Calculated properties

tetragonal In₄GeAs₂Te in I4̄2m | the study of doping limits (r2SCAN+rVV10, against HSE06's band edges) | n-type doping limit (E_CBM − E_F): -0.38 eV | p-type pinning level E_pin − E_VBM: 0.43 eV